DFT results

crystal, space group, functional, result
SiP2Se6, "R3, #146", HSE, calculated single-layer band gap 2.15 eV
Pb15TiO17, Pmm2, HSE, calculated single-layer band gap 3.59 eV
RaPb2As2, "R-3m, #166", HSE, calculated single-layer band gap 1.02 eV
copper(II) tetracyanoborate, "C2/m, #12", HSE, calculated single-layer band gap 4.75 eV
RhPoBr, "C2/m, #12", r²SCAN+rVV10, "calculated single-layer band gap 1.34 eV; calculated Eg (monolayer, with SOC) 1.18 eV"
uranyl hydroxide, "Cmce, #64", HSE, calculated single-layer band gap 4.19 eV
LaMgGeBr, R-3m, HSE, calculated single-layer band gap 1.38 eV
Th(HPO3)2, "P-3m1, #164", HSE, calculated single-layer band gap 7.15 eV
BeTe, P-3m1, HSE, calculated single-layer band gap 2.70 eV
GdHBrCl, P-3m1, HSE, calculated single-layer band gap 5.24 eV
gallium(II) sulfide, "R-3m, #166", HSE, calculated single-layer band gap 3.46 eV
AuO, "C2/m, #12", HSE, calculated single-layer band gap 1.04 eV
SrHPO3·H2O, "P21/c, #14", r²SCAN+rVV10, calculated single-layer band gap 6.55 eV
Li(NH3)At, P21, HSE, calculated single-layer band gap 4.28 eV
C6H6IKO4S, P21/c, HSE, calculated single-layer band gap 4.68 eV
Bi2Sn2S5, "P-3m1, #164", r²SCAN+rVV10, "calculated single-layer band gap 0.57 eV; calculated minimum vertical band gap of the free-standing layer 0.70 eV; calculated Eg (monolayer, with SOC) 0.30 eV"